crystal & symmetry & system & functional & remark & result \\
\hline
pristine MgO (100) facet & - & surface O atom (bonded to 5 Mg, and to Zn of the adsorbate; 0.1 Å above the adsorbate-free surface's top heavy atom) beside intact adsorbed ZnEt2, coverage 0.71 × 10¹⁴ cm⁻² & HSE06 ΔSCF on r2SCAN+rVV10 geometries & its lab check passed, but had no case like this & core-level O 1s binding energy (from the vacuum level of the adsorbate-free surface, calibrated to one measured line) 533.95 eV; core-level O 1s binding-energy shift (relative to the substrate's own line) 0.25 eV \\
clean Pt(111) surface & - & reaction MoCl5 → MoCl4* + Cl* at a full inhibitor layer of 3-hexyne (bound by hexyne → C6H9* + ½ H2; 3.0 per nm²), less one molecule per cell,, 1.67 nm² supercell & optB88-vdW//r2SCAN+rVV10 & not checked against measurements; an unconfirmed saddle & transition-state energy (relative to the separated reactants) -1.03 eV; activation barrier (from the adsorbed state) 0.74 eV; shift of the transition-state energy by the inhibitor (inhibited less uninhibited surface, each at its best site) 1.32 eV \\
hydrogen interstitial (H_i) in a-In-Ga-Zn-O with In:Ga:Zn = 2:3:1 & - & N = 174 atoms, sample 6 & HSE06 (relaxed in HSE06) + transition-state theory with r2SCAN prefactors & a learned potential made the glass; the activation energy is too high, to judge by measurements & log10 of the defect's diffusivity in cm²/s (charge +1, at 100 °C) -21.2; log10 of the defect's diffusivity in cm²/s (charge +1, at 200 °C) -17.3; log10 of the defect's diffusivity in cm²/s (charge +1, at 300 °C) -14.6; log10 of the defect's diffusivity in cm²/s (charge +1, at 400 °C) -12.8 \\
aqueous cleavage of the Si-O bond of Si(OSiH3)2(SiH3)-OSiH3 (a cluster model of silicon's native oxide) by HF with H3O⁺ & - & with 3 extra water molecules treated explicitly, 1 mol L⁻¹ preassembled etchant, via an associative pathway & LC-ωPBE-D3(BJ)/SMD//B3LYP-D4 & this method missed its lab check; the change with temperature is unreliable & log10 of the Eyring rate per bond in s⁻¹ (80 °C, 1 mol/L of preassociated etchant) 1.6 \\
SiCl4 + SiH3N(CH3)2 → SiCl3N(CH3)2 + SiH3Cl (gas-phase ligand exchange) & - & - & transition-state theory with Eckart tunneling on PW6B95-D3(BJ)//ωB97X-D3(BJ) & not checked against measurements; part of the path wasn't followed, so the barrier may be higher & log10 of the rate constant in cm³ molecule⁻¹ s⁻¹ (100 °C, high-pressure limit) -25.3; log10 of the rate constant in cm³ molecule⁻¹ s⁻¹ (200 °C, high-pressure limit) -23.3; log10 of the rate constant in cm³ molecule⁻¹ s⁻¹ (300 °C, high-pressure limit) -22.0; log10 of the rate constant in cm³ molecule⁻¹ s⁻¹ (400 °C, high-pressure limit) -21.0 \\
alpha-GeTe & R3m & Re on Ge's site & hybrid DFT (HSE06) & - & distance from the Re atom to its nearest neighbour, Te (charge +2) 2.74 Å; displacement of the Re atom from the lattice site (charge +2) 0.35 Å; distance from the Re atom to its nearest neighbour, Te (charge +1) 2.72 Å; displacement of the Re atom from the lattice site (charge +1) 0.30 Å; distance from the Re atom to its nearest neighbour, Te (charge 0) 2.66 Å; displacement of the Re atom from the lattice site (charge 0) 0.23 Å \\
the gas-phase dissociative ionization e⁻ + SnH2(vinyl) → SnH2⁺ (as loosely held pieces) + C2H3 + 2 e⁻ & - & - & PBE0-D3(BJ)//ωB97X-D3(BJ) & not checked against measurements & thermochemical threshold energy at 0 K 9.84 eV \\
one Sn atom on free-standing pristine hexagonal bilayer SiO2 & - & at the transition state for passing through & r2SCAN+rVV10 & - & deformation energy of the sheet 0.70 eV \\
O-transfer step from adsorbed OOH to the W(110) surface, OOH* → OH* + O* & - & - & optB88-vdW//rev-vdW-DF2 & the same calculation in rev-vdW-DF2 missed its lab check; the saddle is mainly another motion than the bond's breaking & activation barrier from the adsorbed reactant 0.00 eV \\
β-Si3N4(0001) with 6.0 NH2 and 6.0 NH per nm² & - & band of the antisymmetric deformation of CH3 bonded to Si (6 modes per cell) at the reacting site after the step N-H* + SiMe3Cl → N-SiMe3* + HCl, 1.5 nm² cell & DFT (PBEsol) & not checked against measurements; the product may have lower forms; rough, from few k-points & infrared intensity (per cell, summed over both in-plane directions) 13 km/mol \\
the gas-phase reaction BHBr2 → BBr2 + H & - & - & PBE0-D3(BJ) & not checked against measurements & reaction enthalpy at 298 K 415.0 kJ/mol; reaction entropy at 298 K and 1 bar 117 J/(mol K) \\
CuAl2 & I4/mcm, No. 140 & palladium diffusion by exchange with a vacancy, Al sublattice, paired with V_Al, rich limits at the elemental references or the onset of spontaneous vacancy formation, other compounds not considered & RPBE on r2SCAN geometries & the same calculation in r2SCAN missed its lab check; diffusion in real samples may be far faster & activation energy of diffusion with equilibrium vacancies (Cu-rich) 1.59 eV; activation energy of diffusion with equilibrium vacancies (Al-rich) 1.82 eV \\
a-InGaZnO4 (cooling rate 270 K/ps) & - & O atom (bonded to 2 In and 1 Zn; 3.18 Å from the defect) at an O vacancy (charge 0; the missing O was bonded to 1 In and 2 Zn; nearest metals Zn at 1.4 Å, In at 1.7 Å, Zn at 1.8 Å, In at 3.2 Å and Zn at 3.5 Å) & LAK on r2SCAN geometries & such values missed their lab check; a learned potential made the glass; the structure isn't a minimum in HSE06 & quadrupole coupling C_Q of ¹⁷O 4.47 MHz \\
α-Al2O3 & - & substitutional tantalum on the aluminum site (Ta_Al) & DD-RSH-CAM & spin-orbit coupling matters here, and is left out; less sure for a partly filled d or f shell; the host's gap may be too wide & transition level above valence band (-1/-2) 9.13 eV; transition level below conduction band (-1/-2) 0.85 eV \\
bare SrO-terminated tetragonal SrTiO3(001) & - & etch step *Sr + *OH + HF(g) → *Sr-F + H2O(g) (HF turning OH into H2O, with its F going to Sr; once the site has reacted with 1 HF), 1.21 nm² surface cell & r2SCAN+rVV10 & the saddle covers only a later part of the step & Bader charge of the reacting Ti atom at the transition state 2.30 e; Bader charge of the reacting O atom at the transition state -1.26 e; Bader charge of the reacting F atom at the transition state -0.85 e; Bader charge of the reacting H atom at the transition state 0.64 e \\
gaseous RhOCl⁺ & - & doublet, cation of: chlorooxorhodium & ωB97X-D3(BJ) & a ground state's spin is unsure & Hirshfeld charge on the Rh atom 1.00 e; Hirshfeld charge on the O atom -0.03 e; Hirshfeld charge on the Cl atom 0.03 e; Hirshfeld spin population on the Rh atom 0.38; Hirshfeld spin population on the O atom 0.67; Hirshfeld spin population on the Cl atom -0.04 \\